{"formula": "KS₂Sb", "sg": "C2/c", "xc": "a fit to the RPA's screening (on r²SCAN's bands)", "reciprocal screening length [Å⁻¹]": 1.17}
{"formula": "MnNiPdZn₂", "sg": "P2/m", "xc": "r²SCAN", "formation enthalpy [eV per atom]": -0.3}
{"formula": "AlNaS₂", "sg": "I4/mcm", "xc": "HSEsol", "net magnetic moment μ [μB/atom]": 0.0}
{"formula": "MnO₇Pt₃", "sg": "R-3", "xc": "r²SCAN+U+rVV10", "net magnetic moment μ [μB/atom]": 0.0}
{"formula": "Cl₃CrK", "sg": "C2/c", "xc": "r²SCAN+U+rVV10", "maximum local magnetic moment [Bohr magnetons]": 3.47, "magnetisation μ_0M [T]": 0.39, "energetic preference for ferromagnetism over the lowest-lying alternative ordering [meV per magnetic atom]": 7}
{"formula": "N₂VW", "sg": "P6₃/mmc", "case": "spin-paired calculation", "xc": "r²SCAN", "volume per atom [Å³ per atom]": 9}
{"formula": "F₆FeNaPd", "sg": "R3", "xc": "r²SCAN+rVV10", "formation enthalpy [eV per atom]": -2.3}
{"formula": "Li2BeP4O12", "sg": "P-421c", "xc": "the Bethe-Salpeter equation (on r²SCAN's bands)", "E_b^BSE (lowest singlet exciton) [eV]": 1.523, "energy offset ΔE of the lowest optically bright exciton from the lowest singlet state [meV]": 726, "splitting between the lowest singlet and the first non-dark singlet [meV]": 0.000, "first bright exciton's total oscillator strength [per nm³]": 0.28, "oscillator strength of the first bright exciton along its strongest polarization direction [per nm³]": 0.4, "exciton singlet–triplet splitting [meV]": 245.4}
{"formula": "BiCs₂O₆Pa", "sg": "Fm-3m", "xc": "r²SCAN", "mass density [g/cm3]": 8.05, "decomposition energy (negative if stable) [meV atom⁻¹]": 23, "cohesive energy [eV per atom]": 4.95}
{"formula": "P₄Ru", "sg": "P2₁/c", "experimental value": "P4Ru (r, CdP4 type, P21/c): band gap = 0.38 eV (powder, 300 to 500 K, thermal gap, twice the resistivity activation energy, resistivity vs temperature)", "xc": "HSE", "calculated energy band gap [eV]": 1.8}
{"formula": "BLiO₄Zn₂", "sg": "Pc", "xc": "GGA-PBEsol", "bulk modulus of elasticity [GPa]": 143, "modulus of rigidity [GPa]": 65, "Young modulus [GPa]": 170}
{"formula": "ordered Mg₀.₅Cd₀.₅Se", "sg": "Pmc2₁", "xc": "r²SCAN+rVV10", "formation enthalpy [eV per atom]": -1.1}
{"formula": "BaGdThAs3", "sg": "P3m1", "case": "compare: mixture", "xc": "PBEsol against the same mixture", "formation energy with respect to competing phases (PBEsol) [meV atom⁻¹]": 39}
{"formula": "Co5Si2B", "sg": "I4/mcm", "xc": "GGA-PBE", "mass density [g/cm3]": 7.44, "decomposition energy (negative if stable) [meV atom⁻¹]": 57, "cohesive energy [eV per atom]": 5.43, "electronic density of states at the Fermi level N(E_F) [per eV per atom]": 0.96}
{"formula": "Br₆Hg₃Sc", "sg": "C2/m", "xc": "r²SCAN+rVV10", "volume per atom [Å³ per atom]": 30}
{"formula": "Se₄TaTl₃", "sg": "I-43m", "xc": "HSEsol", "net magnetic moment μ [μB/atom]": 0.0}
{"formula": "Ir₂Ni", "sg": "P4/mmm", "xc": "r²SCAN", "modulus of rigidity [GPa]": 162, "Young modulus [GPa]": 417}
{"formula": "BaCa₄Li₁₂", "sg": "P-6m2", "xc": "r²SCAN", "mass density [g/cm3]": 1.25, "cohesive energy [eV per atom]": 1.71, "electronic density of states at the Fermi level N(E_F) [per eV per atom]": 0.695}
{"formula": "NbS₃Tl", "sg": "Pnma", "xc": "HSE", "calculated energy band gap [eV]": 0.9}
{"formula": "Tl3PbInTe3", "sg": "Fmm2", "xc": "r²SCAN+rVV10", "volume per atom [Å³ per atom]": 32}
{"formula": "NiS₂Zr", "sg": "C2/m", "xc": "HSE", "calculated energy band gap [eV]": 0.0}
{"formula": "AsCsP₂Zn₄", "sg": "P4/mmm", "xc": "HSE06 with spin-orbit coupling", "minimum direct gap minus fundamental gap from HSE06 with spin-orbit coupling [eV]": 0.00, "decrease in the HSE06 bandgap on including SOC [eV]": 0.06}
{"formula": "LiNaO₄W", "sg": "I2₁2₁2₁", "xc": "HSE", "calculated energy band gap [eV]": 6.4}
{"formula": "Ir₅Nb₂Ni", "sg": "P4/mmm", "xc": "r²SCAN", "mass density [g/cm3]": 17.35, "cohesive energy [eV per atom]": 7.24, "electronic density of states at the Fermi level N(E_F) [per eV per atom]": 0.41}